With r²SCAN, we obtain for the strontium zirconium oxide Sr<sub>6</sub>ZrO<sub>8</sub> (Fm-3m, cubic) (under uniaxial strain of +4.5% in the [111] direction, other dimensions fixed) a mean nearest-neighbour (NN) spacing of 2.375 Å, a shortest bond length from Sr to its first coordination sphere of 2.559 Å and a maximum first-shell bond length around strontium of 2.634 Å.
With r²SCAN, we obtain for intermetallic Pt<sub>2</sub>Al<sub>3</sub> (I4/mmm, tetragonal) (in the unit cell of Ru<sub>2</sub>Al<sub>3</sub>) a mean nearest-neighbour (NN) spacing of 2.544 Å and an average nearest-neighbor distance at the 14-coordinate Pt site of 2.780 Å.
With r²SCAN, we obtain for intermetallic HfZrCu (P4/mmm, tetragonal) (in the unit cell of HfTiCu) a mean nearest-neighbour (NN) spacing of 2.731 Å and an average nearest-neighbor distance at the 13-coordinate Zr site of 2.967 Å.
Calculations on NaAgHgGeSSe3 (P1) (+2% biaxial strain in the (010) plane, other dimensions held) with HSE06 yield a mean nearest-neighbour (NN) spacing of 2.457 Å, a shortest bond length from S to its first coordination sphere of 2.238 Å and a maximum first-shell bond length around sulfur of 2.736 Å.
With r2SCAN+D3(BJ), we obtain for Ti2SnS3Se3 (P3m1) (on the lattice of Hf2SnS3Se3) a mean nearest-neighbour (NN) spacing of 2.562 Å and an average nearest-neighbor distance at the 6-coordinate Ti site of 2.564 Å.
Calculations on intermetallic OsGaIn (I4mm, tetragonal) (in the unit cell of OsGaAl) with r²SCAN yield a mean nearest-neighbour (NN) spacing of 2.590 Å and an average nearest-neighbor distance at the 10-coordinate In site of 2.672 Å.
Calculations on Ge1 La4 O4 Pb3 (I4mm, tetragonal) (in the unit cell of La<sub>4</sub>SnPb<sub>3</sub>O<sub>4</sub>) with PBEsol yield a mean nearest-neighbour (NN) spacing of 2.621 Å and an average nearest-neighbor distance at the 4-coordinate Ge site of 3.126 Å.
With r²SCAN, we obtain for the magnesium zinc nitride MgZn<sub>2</sub>N<sub>2</sub> (P-3m1, trigonal) ((0001)-plane biaxial strain: +2%, cell clamped out of plane) a mean nearest-neighbour (NN) spacing of 2.115 Å, a shortest bond length from Zn to its first coordination sphere of 2.050 Å and a maximum first-shell bond length around zinc of 2.050 Å.
Calculations on the indium gallium oxide InGa<sub>3</sub>O<sub>6</sub> (R-3, rhombohedral) (in the unit cell of InAl<sub>3</sub>O<sub>6</sub>) with r²SCAN yield a mean nearest-neighbour (NN) spacing of 1.885 Å and an average nearest-neighbor distance at the 6-coordinate Ga site of 1.978 Å.
With r²SCAN, we obtain for rhombohedral β-CuCNS (under uniaxial strain of +2% in the [11-20] direction, other dimensions fixed) a mean nearest-neighbour (NN) spacing of 1.471 Å, a shortest bond length from S to its first coordination sphere of 1.663 Å and a maximum first-shell bond length around sulfur of 1.663 Å.
With rVV10, we obtain for F4 N2 Ta1 (P-1, triclinic) (under uniaxial strain of +3% in the [001] direction, other dimensions fixed) a mean nearest-neighbour (NN) spacing of 1.726 Å, a shortest bond length from N to its first coordination sphere of 1.104 Å and a maximum first-shell bond length around nitrogen of 1.104 Å.
Calculations on Cu2 Ge1 S3 (P31m, trigonal) (in the unit cell of Cu<sub>2</sub>GeSe<sub>3</sub>) with r²SCAN yield a mean nearest-neighbour (NN) spacing of 2.300 Å and an average nearest-neighbor distance at the 4-coordinate S site of 2.438 Å.
Calculations on the lanthanum palladium copper germanide La<sub>2</sub>PdCuGe<sub>2</sub> (P-6m2, hexagonal) (under uniaxial strain of +2.4% in the [1-100] direction, other dimensions fixed) with r²SCAN yield a mean nearest-neighbour (NN) spacing of 2.761 Å, a shortest bond length from La to its first coordination sphere of 3.260 Å and a maximum first-shell bond length around lanthanum of 3.327 Å.
With r²SCAN, we obtain for TaNbMn (Imma) (on the lattice of TaVMn) a mean nearest-neighbour (NN) spacing of 2.542 Å and an average nearest-neighbor distance at the 6-coordinate Nb site of 2.455 Å.
Calculations on Y2CN2O2 (P63/mmc) (+2.25% uniaxial strain along [0001], other dimensions held) with r²SCAN yield a mean nearest-neighbour (NN) spacing of 1.801 Å, a shortest bond length from O to its first coordination sphere of 2.229 Å and a maximum first-shell bond length around oxygen of 2.346 Å.
Calculations on the titanium tantalum silicide TiTaSi<sub>2</sub> (P2/m, monoclinic) (in the unit cell of TiTaAl<sub>2</sub>) with PBEsol yield a mean nearest-neighbour (NN) spacing of 2.814 Å and an average nearest-neighbor distance at the 12-coordinate Si site of 2.861 Å.
Calculations on MgZn5S4Se2 (P3m1) (on the lattice of CdZn5S4Se2) with r²SCAN yield a mean nearest-neighbour (NN) spacing of 2.373 Å and an average nearest-neighbor distance at the 4-coordinate Mg site of 2.471 Å.
With r²SCAN, we obtain for cubic TaC ((110)-plane biaxial strain: +1.6%, cell clamped out of plane) a mean nearest-neighbour (NN) spacing of 2.249 Å, a shortest bond length from C to its first coordination sphere of 2.249 Å and a maximum first-shell bond length around carbon of 2.267 Å.
Calculations on MgCuZn2 (Cmmm) (on the lattice of MgAgZn2) with r²SCAN yield a mean nearest-neighbour (NN) spacing of 2.818 Å and an average nearest-neighbor distance at the 12-coordinate Cu site of 2.854 Å.
With r²SCAN, we obtain for the palladium thallium fluoride PdTl<sub>2</sub>F<sub>6</sub> (Fm-3m, cubic) (under uniaxial strain of -2.25% in the [110] direction, other dimensions fixed) a mean nearest-neighbour (NN) spacing of 2.150 Å, a shortest bond length from F to its first coordination sphere of 1.918 Å and a maximum first-shell bond length around fluorine of 1.918 Å.
Calculations on InAl2GaP2Sb2 (Pm) (on the lattice of InAl2GaAs2Sb2) with r²SCAN yield a mean nearest-neighbour (NN) spacing of 2.516 Å and an average nearest-neighbor distance at the 4-coordinate P site of 2.494 Å.
With r²SCAN, we obtain for As2 Cs1 Mg4 P1 (P4/mmm, tetragonal) ((100)-plane biaxial strain: +2%, cell clamped out of plane) a mean nearest-neighbour (NN) spacing of 2.801 Å, a shortest bond length from P to its first coordination sphere of 2.759 Å and a maximum first-shell bond length around phosphorus of 2.784 Å.
Calculations on Ba1 O6 P1 V1 (P312, trigonal) (in the unit cell of BaVAsO<sub>6</sub>) with r²SCAN yield a mean nearest-neighbour (NN) spacing of 1.867 Å and an average nearest-neighbor distance at the 6-coordinate P site of 1.738 Å.
Calculations on As1 B5 N3 P1 (Imm2, orthorhombic) (under +0.75% shear between [001] and [100]) with HSE06 yield a mean nearest-neighbour (NN) spacing of 1.716 Å, a shortest bond length from P to its first coordination sphere of 1.844 Å and a maximum first-shell bond length around phosphorus of 1.883 Å.